Simulation summary

r2SCAN-D4/SMD//B3LYP-D4 with 12 explicit outer waters run on aqueous half-reaction [VOF(OH)2] + H2O + e⁻ ⇌ [VOF(OH)2(H2O)]⁻ (remark: the method's mean absolute error on like measurements is 0.30 V; a species often fell apart among outer waters) finished: standard reduction potential vs. SHE = 0.11 V